Crystal & Case & Method & Remark & Solute segregation energy, referenced to a substitutional site in bulk WSi$_2$ (negative values favour segregation) [eV] \\
\hline
Cl replacing Si at the (211) twin in C11b-structured WSi$_2$ & replacing Si at the most open boundary site, coverage of one solute atom per 0.85 nm² & r²SCAN & not checked against measurements & -1.93 \\
Si substituting for W at the coincidence interface of tetragonal WSi2(110) with Ti-terminated TiN(111) & substituting for W 1.0 Å from the interface plane, one antisite atom per 0.71 nm², matched at 4:9 surface cells, rotated by 0.2°, TiN strained by 1.2% and 0.4% & r²SCAN & not checked against measurements; an idealized interface, with no sites tried inside the TiN & -2.55 \\